Within DFT-r2SCAN, a (0001)-cut slab of Ti4Al3 (≈11 Å thick, Al → Si substitution at the outermost Al sites) (remark: doubtful) is found to have a spin polarization P close to the Fermi level of -2.97 % and a largest single-site spin moment (m_max) of 1.065 Bohr magnetons.

orthorhombic Pd5CuGa6(010) [Cmmm, orthorhombic] (t_film = 13.0 Å) was studied in DFT-r2SCAN, where its work function equals 4.77 eV.

Within DFT-HSE06, rhombohedral Pd2CuSn4 [R-3m, rhombohedral] is found to have a DOS within ~0.2 eV of EF of 0.308 states/eV per atom.

The (110) surface of Sc5Ag4Zn [P4/mmm] (4.8 Å film) was studied in DFT-r2SCAN, where its surface energy per unit area equals 1.29 J m-2.

Within DFT-PBEsol, a Zn_Hg^× center (site 3 of 5) in triclinic Hg5ZnSeTe5 [P1, triclinic] (36-atom supercell, elemental reference states) is found to have a defect formation enthalpy ΔHf of -0.46 eV.

Within DFT-r2SCAN, the (110) surface of Ta2Ru3 [I4/mmm] (8.9 Å film) is found to have a DOS within ~0.2 eV of EF of 0.859 states/eV per atom.

Within DFT-PBEsol, a neutral C vacancy in Y2SnC [R-3m] (28-atom cell) is found to have a DOS within ~0.4 eV of EF of 0.427 states/eV per atom.

orthorhombic HfVSn2O8 [Immm, orthorhombic] was studied in PBEsol+U, where its net magnetization equals 0.08 μ_B/atom.

Within MS-B86bl, a Sn_In^× center in tetragonal Zr2InSn [P4/mmm, tetragonal] (32-atom host supercell) is found to have a DOS within ~0.4 eV of EF of 0.533 states/eV per atom.

Hg2ZnS3 [Cmc21] was studied in SevenNet-l3i5 (machine-learned potential), where its atomic volume equals 24.5 Å3/atom.

Within DFT-HSE06, hexagonal Y2RuIn3(10-10) [P63/mmc, hexagonal] (t_film = 15.0 Å) is found to have a theoretical bandgap of 0.00 eV.

Within r²SCAN+D3(BJ), Cs6Na3Ir3O2Cl16 [P1] (close pair) is found to have a net spin magnetization integrated over the cell of 2 Bohr magnetons, a largest single-site spin moment (m_max) of 0.707 Bohr magnetons and a defect pairing energy (negative when pairing is favourable) of -0.411 eV.